[r2SCAN] Cu₂ZrSb₂O₄Se₂ (space group I4/mmm, #139): volume-normalised absorption cross-section of a small spherical particle in water over 400–700 nm = 9.2 μm²/μm³, volume-normalised absorption cross-section of a small spherical particle in water over 700–1350 nm = 3.2 μm²/μm³
[r2SCAN+rVV10] Sr₂HgBi₂ (space group Cmc2₁, #36): volume-normalised absorption cross-section of a small spherical particle in water over 400–700 nm = 10 μm²/μm³, volume-normalised absorption cross-section of a small spherical particle in water over 700–1350 nm = 2.1 μm²/μm³
[r2SCAN] Zr₄Mn₇Ge₆ (space group Im3̄m, #229): volume-normalised absorption cross-section of a small spherical particle in water over 400–700 nm = 14 μm²/μm³, volume-normalised absorption cross-section of a small spherical particle in water over 700–1350 nm = 5.2 μm²/μm³
[r2SCAN+rVV10] La8IrPt3Te4 (space group R-3m): volume-normalised absorption cross-section of a small spherical particle in water over 400–700 nm = 8.1 μm²/μm³, volume-normalised absorption cross-section of a small spherical particle in water over 700–1350 nm = 13 μm²/μm³